Pd in place of one Cu atom in the top plane of the Cu(100) surface by RPBE on rescaled rev-vdW-DF2 geometries (remark: the same calculation in rev-vdW-DF2 missed its lab check on pure metals) → substitution energy of Pd for Cu relative to bulk Pd and bulk Cu -0.44 eV, impurity segregation energy, E(this site) − E(same site type 5.4 Å deep) -0.02 eV
Mg on Ta's site in amorphous TaB2, mean over sites by PBEsol on r2SCAN geometries (remark: not checked against measurements; a learned potential made the glass) → energy of substitution with Mg and Ta chemical potentials taken from the bulk elements 1.51 eV
substitutional Ir at a lattice site 3.9 Å below the stepped Ru(10$\bar{1}$5) surface by BEEF-vdW on rescaled rev-vdW-DF2 geometries (remark: the same calculation in rev-vdW-DF2 missed its lab check on pure metals) → substitution energy of Ir for Ru relative to bulk Ir and bulk Ru -0.19 eV
Sc substituting for one Ti atom at a depth of 2.2 Å in Ti(0001) by RPBE on rescaled rev-vdW-DF2 geometries (remark: the same calculation in rev-vdW-DF2 missed its lab check on pure metals; magnetic, but relaxed without spin) → substitution energy of Sc for Ti relative to bulk Sc and bulk Ti 0.37 eV, impurity segregation energy, E(this site) − E(same site type 4.5 Å deep) 0.13 eV
Zr on Ta's site in amorphous Ni50Ta50, mean over sites by PBEsol on r2SCAN geometries (remark: not checked against measurements; a learned potential made the glass; only 2 sites gave a value) → energy of substitution with Zr and Ta chemical potentials taken from the bulk elements 0.15 eV
one I_Si substitutional defect at 4.5 Å depth under the h-MoSi$_{2}$(10$\bar{1}$1) surface with Si termination by BEEF-vdW on rescaled rev-vdW-DF2 geometries (remark: the same calculation in rev-vdW-DF2 missed its lab check on pure metals) → substitutional formation energy E$_{f}$ (μ_I from gaseous HI minus 1/2 H$_{2}$, μ_Si from bulk solid Si) 4.71 eV
H in place of one Ni atom 3.4 Å below the ferromagnetic Ni(100) surface, H sits at the side of the vacancy, whose formation is included by BEEF-vdW on rescaled rev-vdW-DF2 geometries (remark: the same calculation in rev-vdW-DF2 missed its lab check on pure metals) → defect formation energy of substitutional H at Ni site, referenced to gaseous ½ H$_{2}$ and ferromagnetic elemental Ni 1.52 eV, impurity segregation energy, E(this site) − E(same site type 5.2 Å deep) 0.04 eV
Si_Pd substitutional defect in amorphous Pd$_{80}$Si$_{20}$, site-averaged by r2SCAN (remark: not checked against measurements; a learned potential made the glass) → energy of substitution with Si and Pd chemical potentials taken from the bulk elements -0.18 eV
Ru_Si defect 0.4 Å beneath the Sc-terminated (010) surface of ScSi, unit-cell axes c < a < b by r2SCAN+rVV10 on rescaled rev-vdW-DF2 geometries (remark: the same calculation in rev-vdW-DF2 missed its lab check on pure metals) → substitution energy of Ru for Si relative to bulk Ru and bulk Si 1.19 eV
Zr substituting for one Mo atom at a depth of 1.4 Å in Mo(100) by BEEF-vdW on rescaled rev-vdW-DF2 geometries (remark: the same calculation in rev-vdW-DF2 missed its lab check on pure metals) → substitution energy of Zr for Mo relative to bulk Zr and bulk Mo -0.02 eV, impurity segregation energy, E(this site) − E(same site type 4.6 Å deep) -0.19 eV
single S-for-Co substitution 4.1 Å under the mixed Al–Co termination of CoAl(110) by rev-vdW-DF2 (remark: this method missed its lab check on pure metals) → ΔE$_{subst}$ with H$_{2}$S(g) → S + H$_{2}$(g) as the S source and ferromagnetic Co(s) as the Co sink 2.62 eV
Br in place of one Si atom 3.4 Å below the Si/Ti-terminated TiSi(210) surface, axes b < c < a by BEEF-vdW on rescaled rev-vdW-DF2 geometries (remark: the same calculation in rev-vdW-DF2 missed its lab check on pure metals) → substitutional formation energy E$_{f}$ (μ_Br from gaseous HBr minus 1/2 H$_{2}$, μ_Si from bulk solid Si) 3.25 eV, impurity segregation energy, E(this site) − E(same site type 5.0 Å deep) -0.15 eV
Br_Ti in TiSi$_{2}$(131) (C54 phase, Si/Ti termination, site depth 2.8 Å), off-site relaxation of Br, indices for a cell with a < b < c by r2SCAN+rVV10 on rescaled rev-vdW-DF2 geometries (remark: the same calculation in rev-vdW-DF2 missed its lab check on pure metals; a host atom moved far off its site; metastable, as a structure with a displaced host atom lies over 1 eV lower) → substitutional formation energy E$_{f}$ (μ_Br from gaseous HBr minus 1/2 H$_{2}$, μ_Ti from bulk solid Ti) 5.70 eV
Zr_Ir defect 3.5 Å beneath the Si-terminated (011) surface of IrSi, b < a < c setting by BEEF-vdW on rescaled rev-vdW-DF2 geometries (remark: the same calculation in rev-vdW-DF2 missed its lab check on pure metals; a whole plane shifted sideways, so it may depend on the slab's size) → substitution energy of Zr for Ir relative to bulk Zr and bulk Ir 0.34 eV
substitutional Sc on one Al site 5.4 Å below the Al-terminated Al$_{3}$Ti(110) surface by rev-vdW-DF2 (remark: this method missed its lab check on pure metals) → substitution energy of Sc for Al relative to bulk Sc and bulk Al 0.99 eV
Nb substituting for one Al atom at a depth of 4.7 Å in Al-terminated θ-CuAl$_{2}$(001) by rev-vdW-DF2 (remark: this method missed its lab check on pure metals) → substitution energy of Nb for Al relative to bulk Nb and bulk Al 0.25 eV